Within r2SCAN+rVV10, RuY3I3 in #11 is found to have a bulk elastic modulus of 31 GPa.

Within DFT (r2SCAN), Ga3ZnSc2 in #69 is found to have a bulk elastic modulus of 91 GPa.

Within DFT (r2SCAN), Sn2Ag3Sr2 in #12 is found to have a bulk elastic modulus of 44 GPa.

V13Mo2 in P-1 was studied in DFT (r2SCAN), where its bulk elastic modulus equals 166 GPa.

Al5Ag7Ba in #44 was studied in DFT (r2SCAN), where its bulk elastic modulus equals 81 GPa.

Within r2SCAN+U, ZnNi2O5 in #12 is found to have a bulk elastic modulus of 46 GPa.

BiAgPd2 in #225 was studied in DFT (r2SCAN), where its bulk elastic modulus equals 120 GPa.

C10H22MgO2 in #15 was studied in r2SCAN+rVV10, where its bulk elastic modulus equals 13 GPa.

Y2NiGa2 in C2/m was studied in DFT (r2SCAN), where its bulk elastic modulus equals 84 GPa.

Within DFT (r2SCAN), ZnPdMg2 in #63 is found to have a bulk elastic modulus of 76 GPa.

Sn2La in #65 was studied in DFT (r2SCAN), where its bulk elastic modulus equals 50 GPa.

SnBa3Te4 in #123 was studied in r2SCAN+rVV10, where its bulk elastic modulus equals 34 GPa.